Calculated properties

| compound | system | theory | remark | quadrupole coupling C_Q of ¹⁷O [MHz] | field-gradient asymmetry η |
|---|---|---|---|---|---|
| a-In–Ga–Zn–O with cation ratio In:Ga:Zn = 2:1:1 | O atom (bonded to 3 In and 1 Zn; 2.81 Å from the defect) at interstitial H (charge +1; as a hydroxyl; nearest metals Zn at 2.5 Å, In at 2.7 Å, In at 2.8 Å, In at 3.2 Å and In at 3.2 Å) | r2SCAN | such values missed their lab check; a learned potential made the glass | -4.07 | 0.54 |